Computed values

Q: What does HSE06 give for the (11-20) surface plane of Pd4ScSn2Y (R-3m) (thickness t = 6.9 Å) (remark: doubtful: it includes the strain energy of another functional's geometry)?
A: The surface energy is 1.18 J/m².

Task: estimate the r2SCAN result for the (11-20) surface of Ba2AuP (R3m) (11.4 Å film).
Answer: surface energy 0.44 J/m²

Task: estimate the PBEsol result for the (010) surface of Sr2PdAuIn4 (Amm2) (9.1 Å film).
Answer: surface energy 0.91 J/m²

Task: estimate the r2SCAN+D3(BJ)-ATM result for the (100) surface plane of AgAsIn2Se2 (I-4m2) (thickness t = 4.3 Å).
Answer: surface energy 0.47 J/m²

Task: estimate the MACE-MPA-0 (machine-learned potential) result for the (100) surface plane of GaLa4Sb (C2/c) (thickness t = 12.3 Å).
Answer: surface energy 0.82 J/m²

Task: estimate the PET-OMat-S (machine-learned potential) result for the (010) surface of Pu (Fddd) (12.4 Å film).
Answer: surface energy 1.59 J/m²

Task: estimate the HSE06 result for the (110) surface plane of AuCuMgY (F-43m) (thickness t = 9.5 Å) (remark: doubtful: it includes the strain energy of another functional's geometry).
Answer: surface energy 1.04 J/m²

Q: What does optB86b-vdW give for the (001) surface plane of Cr2V3 (I4/mmm) (thickness t = 21.8 Å) (remark: doubtful: it includes the strain energy of another functional's geometry)?
A: The surface energy is 2.94 J/m².

Task: estimate the r2SCAN+D3(BJ)+SOC result for the (10-10) surface plane of SiSn2Sr6 (P-62m) (thickness t = 14.9 Å) (remark: doubtful: it includes the strain energy of another functional's geometry).
Answer: surface energy 0.73 J/m²

Task: estimate the MACE-MPA-0 (machine-learned potential) result for the (100) surface plane of InMgPt (I4mm) (thickness t = 8.7 Å).
Answer: surface energy 1.02 J/m²

Task: estimate the r2SCAN result for the (010) surface plane of Cu6NiPt (C2/m) (thickness t = 3.6 Å).
Answer: surface energy 1.88 J/m²

Q: What does MS1 give for the (100) surface plane of NbW (P4/nmm) (thickness t = 11.3 Å) (remark: doubtful: it includes the strain energy of another functional's geometry)?
A: The surface energy is 2.88 J/m².

Q: What does PET-OMAD-S (machine-learned potential) give for the (100) surface plane of CNTi2W2 (I-4m2) (thickness t = 8.4 Å)?
A: The surface energy is 2.27 J/m².

Q: What does r2SCAN give for the (10-10) surface plane of HfN2Ti (P-3m1) (thickness t = 6.2 Å)?
A: The surface energy is 2.72 J/m².

Task: estimate the HSE06 result for the (11-20) surface plane of C3PZr4 (R-3m) (thickness t = 5.1 Å) (remark: doubtful: it includes the strain energy of another functional's geometry).
Answer: surface energy 3.02 J/m²

Q: What does HISS+SOC give for the (11-20) surface plane of F6RaSn (R-3) (thickness t = 11.3 Å) (remark: doubtful: it includes the strain energy of another functional's geometry)?
A: The surface energy is 0.22 J/m².

Q: What does TM give for the (11-20) surface plane of F6FrNb (R-3) (thickness t = 12.2 Å) (remark: doubtful: it includes the strain energy of another functional's geometry)?
A: The surface energy is 0.12 J/m².

Q: What does PBEsol give for the (001) surface of perovskite LuGaO3 (Pnma) (10.3 Å film)?
A: The surface energy is 1.54 J/m².

Task: estimate the HSE06 result for the (100) surface plane of GeY (Pnma) (thickness t = 3.9 Å) (remark: doubtful: it includes the strain energy of another functional's geometry).
Answer: surface energy 1.67 J/m²

Q: What does MACE-MPA-0 (machine-learned potential) give for the (110) surface plane of Pd3Sr2 (Cmce) (thickness t = 7.2 Å)?
A: The surface energy is 0.88 J/m².

Q: What does HSE06 give for the (10-10) surface plane of Co3GeHf2 (P63/mmc) (thickness t = 8.6 Å) (remark: doubtful: it includes the strain energy of another functional's geometry)?
A: The surface energy is 2.56 J/m².

Q: What does PET-OMat-S (machine-learned potential) give for the (010) surface plane of Cu5Rh (C2/m) (thickness t = 5.4 Å)?
A: The surface energy is 1.72 J/m².

Q: What does mBEEF give for the (100) surface plane of BaMgO5Y2 (Immm) (thickness t = 7.5 Å) (remark: doubtful: it includes the strain energy of another functional's geometry)?
A: The surface energy is 1.16 J/m².

Q: What does PBEsol give for the (100) surface plane of CaCoGe2Mn (I-4m2) (thickness t = 7.9 Å)?
A: The surface energy is 1.57 J/m².